Calculated properties

formula & space group & case & functional & min. Si-Ge distance at max. stress (neighbors defined at zero strain) [Å] & longest Si-Ge distance at maximum stress among pairs that are neighbours in the undeformed lattice [Å] \\
\hline
Si (silicon) & Fd-3m & ordered Ge-for-Si substitution (1 per 2 Si sites), neutral SiGe supercell, space group F-43m, uniaxial tension along [111], all other stress components relaxed & r2SCAN & 2.43 & 2.80 \\